DFT results

At the B3LYP level, barium titanium germanate (Ba2TiGe2O8) (Cmm2, #35) (remark: of the electrons alone, at long wavelengths) shows a refractive index of 1.75 and a birefringence of 0.0208.
According to DFT (LDA), kotoite-type nickel orthoborate (remark: of the electrons alone, at long wavelengths) has a refractive index of 3.17 and a birefringence of 0.321.
According to PBEsol+U, zincochromite (zinc chromite) (remark: of the electrons alone, at long wavelengths, on the crystal relaxed again in that) has a refractive index of 2.26.
At the BLYP level, calcium gallate (CaGa2O4) (Pna21, #33) (remark: of the electrons alone, at long wavelengths) shows a refractive index of 1.86 and a birefringence of 0.0475. Measurements on CaGa2O4 (phase not stated) find a refractive index of 1.751 (at 589 nm, least principal value).